* Sc3TaO7 (C2221): MACE-MPA-0+D3(BJ) (machine-learned potential) lowest optical-branch frequency at the BZ center (negative for an imaginary mode) -60.78 cm-1
* In8N7Sb (Cm, no. 8): SevenNet-l3i5 (machine-learned potential) lowest optical-branch frequency at the BZ center (negative for an imaginary mode) 29.88 cm-1
* HfTiSi (P63/mmc, no. 194): PET-OMAD-S (machine-learned potential) lowest optical-branch frequency at the BZ center (negative for an imaginary mode) 108.0 cm-1
* Hf3V2N5 (Immm): SevenNet-l3i5 (machine-learned potential) lowest optical-branch frequency at the BZ center (negative for an imaginary mode) 54.64 cm-1
* Pd4SiGe (P-6m2, no. 187): DFT-PBEsol lowest optical-branch frequency at the BZ center (negative for an imaginary mode) -98.05 cm-1
* CdMgTe2 (I-42d, no. 122), [001] axis strained uniaxially by +2%: DFT-PBEsol lowest optical-branch frequency at the BZ center (negative for an imaginary mode) 39.66 cm-1, average electronic part of the relative permittivity 6.925, zero-frequency electronic refractive index (directional average) 2.631
* NbAlBa2Se6 (P4/mmm, no. 123): PET-OMat-S (machine-learned potential) lowest optical-branch frequency at the BZ center (negative for an imaginary mode) -86.46 cm-1
* rutile SnO2 (P42/mnm), +1% biaxial strain in the (001) plane: rigid-ion Morse (force field) lowest optical-branch frequency at the BZ center (negative for an imaginary mode) 169.7 cm-1
* Pb2K2CS (P3m1, no. 156): SevenNet-l3i5 (machine-learned potential) lowest optical-branch frequency at the BZ center (negative for an imaginary mode) 22.95 cm-1
* BaPbO3 (Imma), +0.5% uniaxial strain along [100]: DFT-r2SCAN lowest optical-branch frequency at the BZ center (negative for an imaginary mode) 58.45 cm-1
* In2BP2As (Imm2): PET-OMAD-S (machine-learned potential) lowest optical-branch frequency at the BZ center (negative for an imaginary mode) 70.30 cm-1
* rutile-type MnF2: MACE-MPA-0 (machine-learned potential) (remark: not the ground state) lowest optical-branch frequency at the BZ center (negative for an imaginary mode) 65.86 cm-1
* Bi2Mg3 (P-3m1, no. 164), in the Mg3Sb2 lattice: vdW-DF-C09 lowest optical-branch frequency at the BZ center (negative for an imaginary mode) 62.11 cm-1
* SnSiO4 (Cmmm, no. 65), ε_biax = +1.6% in the (001) plane: rigid-ion Morse (force field) lowest optical-branch frequency at the BZ center (negative for an imaginary mode) -205.4 cm-1
* SnCdCa2S4 (P4/mmm, no. 123): PET-OMAD-S (machine-learned potential) lowest optical-branch frequency at the BZ center (negative for an imaginary mode) 48.84 cm-1
* cubic SrF2: DFT-PBEsol lowest optical-branch frequency at the BZ center (negative for an imaginary mode) 215.2 cm-1
* GaCd3N (Pm-3m, no. 221): DFT-PBEsol lowest optical-branch frequency at the BZ center (negative for an imaginary mode) -35.38 cm-1
* PbCsClBr2 (P4/mmm, no. 123): WC lowest optical-branch frequency at the BZ center (negative for an imaginary mode) -33.05 cm-1
* D022-Ga3Ti (I4/mmm, no. 139): DFT-PBE lowest optical-branch frequency at the BZ center (negative for an imaginary mode) 105.5 cm-1
* ZrCoBi (F-43m): DFT (LDA) lowest optical-branch frequency at the BZ center (negative for an imaginary mode) 188.3 cm-1
* HfEuO2Cl2 (P4mm, no. 99): MACE-MPA-0 (machine-learned potential) lowest optical-branch frequency at the BZ center (negative for an imaginary mode) -111.2 cm-1
* FeMn (P4/mmm, no. 123), ε_biax = -4.5% in the (100) plane: DFT (LDA) (remark: doubtful) lowest optical-branch frequency at the BZ center (negative for an imaginary mode) 188.6 cm-1
* NbMo3 (Cmmm): DFT-PBEsol lowest optical-branch frequency at the BZ center (negative for an imaginary mode) 108.9 cm-1
* cubic BiLi3, ε_biax = +1.2% in the (001) plane: CHGNet 0.3.0 (machine-learned potential) lowest optical-branch frequency at the BZ center (negative for an imaginary mode) 82.52 cm-1